compound  symmetry  system  theory  remark  result
bixbyite In2O3  Ia-3  N on O's site next to a vacancy of In  PBE0  -  metastable charge-state transition level (+2/+1) referenced to the VBM 2.79 eV; metastable charge-state transition level (+1/0) referenced to the VBM 2.74 eV
m-hafnium(IV) oxide  -  substitutional S on the O site (S<sub>O</sub>)  HSE06  the host may rearrange around S_O(+6); S_O(+6) may not be converged  metastable charge-state transition level (+6/+5) referenced to the VBM 1.72 eV; metastable charge-state transition level (+6/+5) under the CBM 3.97 eV